DFT results

1. single-silanol-terminated (101) surface of α-cristobalite SiO2 with a hydroxyl density of 4.9 nm⁻², etch step (*O)3SnF + HF(g) → (*O)2SnF2···*OH (HF adding across the Sn-O back bond; Sn in place of the reacting Si atom), periodic slab with a lateral area of 1.63 nm²: HSE06-D3(BJ)//r2SCAN+rVV10 with a ωB97M-V cluster correction (remark: r2SCAN+rVV10 missed its lab check on barriers; the product has a lower form) backward barrier 0.58 eV